Simulation summary

Crystal  Symmetry  Functional  Density of states at the Fermi level [per eV per atom]
rhombohedral InAu<sub>2</sub>PtBa<sub>6</sub>  R3, no. 146  r²SCAN  0.73
monoclinic Sn<sub>4</sub>In<sub>3</sub>Ca<sub>2</sub>  C2/m, no. 12  r²SCAN  0.37
monoclinic WK<sub>5</sub>O<sub>6</sub>  C2/m, no. 12  r²SCAN  0.66
trigonal AlMn<sub>8</sub>Hf<sub>3</sub>  P3m1, no. 156  r²SCAN  0.62
tetragonal AlRuMg<sub>2</sub>  P4mm, no. 99  r²SCAN  0.32
Ce<sub>3</sub>MnBi<sub>5</sub>  P6<sub>3</sub>/mcm  r²SCAN+rVV10  0.65
orthorhombic GaIn<sub>2</sub>Au<sub>3</sub>  Cmcm, no. 63  r²SCAN  0.33
monoclinic In<sub>5</sub>Rh<sub>2</sub>La<sub>4</sub>  P2/m, no. 10  r²SCAN  0.59
rhombohedral CrMn<sub>4</sub>Se<sub>8</sub>  R-3m, no. 166  r²SCAN  0.30
Sr2Rh4AgSb3  P-4m2  r²SCAN  0.64
Mn5Ir  Cmmm  r²SCAN  0.40
hexagonal Zn<sub>4</sub>Zr<sub>9</sub>O<sub>3</sub>  P6<sub>3</sub>/mmc, no. 194  r²SCAN  0.53
monoclinic GaPd<sub>2</sub>Mg<sub>8</sub>  Cm, no. 8  r²SCAN  0.28
hexagonal Ga<sub>2</sub>RuCa<sub>6</sub>  P-62m, no. 189  r²SCAN  0.54
TbRuGa3  Pm-3m  r²SCAN  0.34
trigonal Al<sub>6</sub>Cu<sub>3</sub>Fe  P3m1, no. 156  r²SCAN  0.25
rhombohedral Ti<sub>2</sub>AsSe<sub>2</sub>  R-3m, no. 166  r²SCAN+rVV10  0.50
tetragonal AlZn<sub>6</sub>Ag  P4/mmm, no. 123  r²SCAN  0.30
orthorhombic Al<sub>2</sub>IrCr<sub>2</sub>B<sub>2</sub>  Cmmm, no. 65  r²SCAN  0.27
orthorhombic BiZr<sub>2</sub>Sc  Cmcm, no. 63  r²SCAN  0.92
NiRh2Ir  Pmmm  r²SCAN  1.09
monoclinic Sc<sub>8</sub>P<sub>3</sub>S<sub>4</sub>  C2/m, no. 12  r²SCAN  0.41
tetragonal Bi<sub>8</sub>Ni<sub>3</sub>La<sub>4</sub>  P-4m2, no. 115  r²SCAN+rVV10  0.62
tetragonal BiIn<sub>3</sub>  I4/mmm, no. 139  r²SCAN+rVV10  0.43
ScPd2In7  I4/mmm  r²SCAN  0.30
monoclinic Mo<sub>4</sub>W<sub>2</sub>V<sub>5</sub>  C2/m, no. 12  r²SCAN  0.70
orthorhombic Ag<sub>4</sub>SrBa<sub>3</sub>  Pmm2, no. 25  r²SCAN  0.72
orthorhombic Zn<sub>8</sub>Au<sub>3</sub>La<sub>3</sub>  Immm, no. 71  r²SCAN  0.51
hexagonal AgYbSi  P-62m, no. 189  r²SCAN  1.74
VCoRuRh  Pmmm  r²SCAN  0.76
tetragonal Sn<sub>2</sub>Co<sub>4</sub>Mn<sub>2</sub>C  I4/mmm, no. 139  r²SCAN  0.52
NiMn2Se5  Cmcm  r²SCAN+rVV10  0.31